Compound & Symmetry & System & Theory & Remark & Result \\
\hline
CoRu$_{2}$Sb & Fm$\bar{3}$m, #225 & +3% biaxial strain in the (111) plane & DFT-PBEsol & - & volume 14.7 Å³/atom \\
Al$_{5}$Mn$_{2}$Sc & I4/mmm, #139 & - & DFT (LDA) & - & density of states within about 0.4 eV of the Fermi level 0.477 states/eV per atom; largest spin moment on one atom 2.250 μB \\
Cd$_{2}$MgSe$_{5}$Sn$_{2}$ & R$\bar{3}$m, #166 & R-3m order with 40% unlike pairs & DFT-PBEsol & - & energy relative to the R3m order with 20% unlike pairs 0.897 meV/atom \\
Al$_{2}$MnPt$_{4}$V & P4mm, #99 & - & DFT-HSE06 & - & density of states within about 0.4 eV of the Fermi level 0.225 states/eV per atom; largest spin moment on one atom 4.246 μB \\
MgCdZn4Se6 & P3m1 & - & SevenNet-l3i5 (machine-learned potential) & without LO-TO splitting & top optical phonon 294 cm-1 \\
Hf$_{4}$SSe$_{9}$Sn & Cm, #8 & - & r2SCAN+D3(BJ) & - & theoretical band gap 0.49 eV \\
NbNi2 & Immm & +3.6% shear strain between [001] and [100] & SOGGA & - & density of states within about 0.2 eV of the Fermi level 0.722 states/eV per atom; mean Fermi velocity 3.983 10⁵ m/s; energy relative to the unstrained cell 2.708 meV/atom; shear stress 1.835 GPa \\
C$_{2}$N$_{4}$Ti$_{3}$Zr$_{3}$ & Pmm2, #25 & +1.2% uniaxial strain along [010] & PET-OMAD-S (machine-learned potential) & - & volume 10.9 Å³/atom \\